Computed values

In experiments on bulk GeSe2 (amorphous), the optical gap is 2.2 eV (optical absorption).
Task: estimate the HSE06 hybrid DFT result for the (010) surface of GeSe2 (space group Fdd2) (22.1 Å film).
Answer: theoretical E_gap 2.0 eV

Q: What does GGA-PBEsol give for Sn substituting for Sb in Ba2SrPt3Sb3 (space group R32) (1 in 12)?
A: The unit-cell parameter a is 7.852 Å, the lattice constant c is 14.15 Å, the average of the 3 shortest interatomic distances from the doping site is 2.604 Å and the relative change in volume per atom is -0.068 %.